First-principles data

| Formula | Space group | System | Functional | Remark | ω$_{max}$(Γ) [cm⁻¹] |
|---|---|---|---|---|---|
| Mo$_{2}$ZrSiC$_{4}$ | P3m1 | +1% biaxial strain in the (10-10) plane | PET-OMat-S (machine-learned potential) | without LO-TO splitting | 726 |